compound & case & theory & remark & log10 of the forward rate constant in s⁻¹ (200 °C) & log10 of the forward rate constant in s⁻¹ (300 °C) & log10 of the forward rate constant in s⁻¹ (400 °C) & log10 of the backward rate constant in s⁻¹ (300 °C, per site at unit coverages) & log10 of the reaction probability per collision from the gas (300 °C, if the layer doesn't block it) \\
\hline
CH$_3$OH* → CH$_3$* + OH* elementary step on ruthenium (0001) with 0.6 p-cymene molecules per square nanometre & 1.59 nm² cell, cymene: p-cymene & harmonic transition-state theory on r²SCAN+rVV10//rev-vdW-DF2 & the same calculation in rev-vdW-DF2 missed its lab check on clean surfaces' barriers & -4.5 & -1.3 & 1.0 & -10.6 & -10.7 \\